Simulation summary

Task: estimate the DFT-HSE06 result for a Co substitutional on Ti (12-fold site) in Ti5Te4 (I4/m, tetragonal) (10% Co doping) (remark: doubtful: the cells may differ in a second way, such as a distortion that only some of them made, so their differences needn't come from the stated change).
Answer: net spin moment of the cell 2.078 μB and largest spin moment on one atom 1.990 μB

Task: estimate the DFT-r2SCAN result for Zr6C5O(010) (C2/m, monoclinic) (slab thickness = 14.8 Å).
Answer: work function 3.40 eV

Q: What does DFT-PBEsol give for MgZn2S3 (Cmc21, orthorhombic)?
A: The volume is 20.3 Å³ per atom.

Task: estimate the DFT-r2SCAN result for Te substituting for Ir in IrO2 (P42/mnm) (1 in 16) (remark: doubtful).
Answer: substitution energy 1.01 eV

Task: estimate the r2SCAN+rVV10 result for a Ni substitutional on Pt in Ir2Pt (I4/mmm, tetragonal) (site fraction 1/9) (remark: doubtful).
Answer: net spin moment of the cell 2.526 μB

Q: What does DFT-HSE06 give for the (010) surface of Pt7Cu5 (C2/m) (12.1 Å film)?
A: The theoretical band gap is 0.00 eV.

Q: What does DFT-r2SCAN give for SnGe2 (Cmcm, orthorhombic)?
A: The lattice constant a is 4.178 Å, the lattice constant b is 22.23 Å, the lattice constant c is 6.902 Å, the density is 5.471 g/cm³, the mean distance to the nearest neighbour is 2.540 Å and the shortest distance between two atoms other than H is 2.476 Å.

Q: What does DFT-PBEsol give for Mn3Rh2Pt(10-10) (P-3m1, trigonal) (slab thickness = 11.1 Å)?
A: The mean distance to the nearest neighbour is 2.536 Å, the distance between the film's outermost nuclei is 9.905 Å and the shortest distance between two atoms is 2.390 Å.